{"formula": "Pd4Cu5", "sg": "Immm", "case": "(001) surface, 10.6 Å film", "xc": "HISS", "calculated band gap [eV]": 0.00}